Q: What does GGA-PBEsol give for a neutral tin vacancy (site 3 of 4) in Sn9 Sr1 Y2 in P4/mmm, tetragonal (24-atom supercell, referenced to the pure elements) (remark: doubtful)?
A: The energy of formation is 1.0 eV.

Q: What does GGA-PBEsol give for Te1 Zn1?
A: The unit-cell edge length a is 6.068 Å, the crystal density is 5.737 g/cm³, the ⟨d_NN⟩ is 2.628 Å and the average distance from Te to its 4 nearest neighbors is 2.628 Å.
As measured, Te1 Zn1 (F-43m) has a = 6.101 Å and a density of 5.64 g/cm³ (zincblende).